We ran optB86b-vdW on the (100) surface of Pd5Au2Zn2 [C2/m] (11.2 Å film) and found that its computed energy gap is 0.00 eV.
We ran DFT-HSE06 on Al2Y4O [I4/mmm] and found that its computed energy gap is 0.00 eV.
When the (100) surface of TiAg4 [I4/m] (9.6 Å film) is calculated with HSEsol, the computed energy gap is 0.00 eV.
We ran rev-vdW-DF2 on the (001) Cu4Au4Ge surface [I4/mmm] (5.7 Å film) and found that its computed energy gap is 0.00 eV.
When the (001) surface of Ca2W2N5 [C2/m] (5.7 Å film) is calculated with DFT-PBEsol, the computed energy gap is 0.00 eV.
We ran DFT-PBEsol on Cd3SSe2 [Cc] and found that its computed energy gap is 0.62 eV.
We ran DFT-HSE06 on the (110) Rb2Te5 surface [C2/m] (20.2 Å film) and found that its computed energy gap is 1.28 eV.
We ran DD-RSH-CAM on AuCaSrO2Cl [P2/m] and found that its computed energy gap is 5.30 eV.